- TiAl3 (space group I4/mmm), S migration by the interstitial mechanism, at the highest saddle for diffusion in three dimensions, S next to 4 Al and 1 Ti, host Al displaced off the lattice sites: r2SCAN partial charge on sulfur from Bader analysis -2.09 e, Bader atomic volume of sulfur 21.1 Å³
- thermal ALD of TiSi on Si-terminated TiSi(210) (axes b < c < a) from Ti(N(CH3)2)4, then SiHCl3, then H2, doses: 10 Pa for 2 s then 100 Pa for 10 s then 100 Pa for 10 s, with 5 s purges: a mean-field microkinetic model on rev-vdW-DF2 (worse than guessing on published processes) (remark: this model missed its lab check; growth from the precursor alone may be false; the model has no sink for the precursor's carbon, so any that stays limits growth; some by-products' volatility is assumed; whether it grows is reversed if a metal atom can join or leave the film with one halogen; saturation is unsure, as dense layers rebuild the surface; no growth of TiSi, with solid TiN favoured; that may be false, as this functional puts deposition too far uphill) net Si growth per cycle at 100 °C 0.00 atoms/nm², net Ti growth per cycle at 100 °C 0.00 atoms/nm²
- Ta (elemental tantalum) (space group Im-3m, cubic), random distribution of Sb on the Ta sublattice, 3.0 per 100 lattice sites: r2SCAN on PBEsol geometries approximate Ta share of the projected DOS at the Fermi level 100 %, approximate Sb share of the projected DOS at the Fermi level 0.0 %
- gaseous AlClI, name: chloroiodoaluminium: binary-encounter-Bethe (BEB) theory on Hartree-Fock orbitals with an ωB97M-V threshold (remark: this method missed its lab check) peak electron-impact total ionization cross section (TICS) 11.4 Å²